Simulation summary

Zr2TiSnS8 (C2/m), C2/m order with 67% unlike pairs
functional: PBE
calculated electronic band gap: 0.00 eV